Calculated properties

| compound | symmetry | system | method | remark | result |
|---|---|---|---|---|---|
| orthorhombic WNbSi4 | No. 65 | - | PBE | - | E_f -0.41 eV atom⁻¹ |
| otavite (cadmium carbonate) | - | - | PBE | - | directional harmonic mean hole mass ⟨1/m_h*⟩⁻¹ 1.805 m_e |
| BaCo3Mn4O12 | Im-3 | - | r2SCAN | - | calculated E_g sampled on the k-grid (possibly larger than the full-zone gap, set to 0 when less than 0.1 eV) 0.00 eV |
| Sn3Si5 | P-43m | - | PET-OMat-S (machine-learned potential) | without LO-TO splitting | highest Γ-point phonon frequency 411 1/cm |
| CdAlGaS4 | I-4 | - | mBJ | doubtful | directional harmonic mean hole mass ⟨1/m_h*⟩⁻¹ 0.765 m_e |
| monoclinic TaW | No. 10 | +0.5% uniaxial strain along [100] | r2SCAN | - | a 2.829 Å; b lattice parameter 4.555 Å; c-axis length 10.48 Å; ρ 18.00 g cm⁻³; average nearest-neighbor distance 2.748 Å; shortest center-to-vertex distance in the Ta coordination polyhedron 2.739 Å |
| tetragonal calcium hydride bromide (CaHBr) | No. 129 | - | r2SCAN+D3(BJ) | - | calculated bandgap energy 4.46 eV |
| tetragonal Y3Al2 | No. 136 | +2.4% uniaxial strain along [001] | WC | - | calculated bandgap energy 0.00 eV |